First-principles data

With DFT (r2SCAN), we obtain for Zr4BN2 (110) (Cmmm) a work function of 4.49 eV. With DFT (r2SCAN), we obtain for a neutral Sc vacancy defect (VSc) in Sc5Co2In4 (Pbam) (Sc-rich limit) a formation energy of 1.74 eV.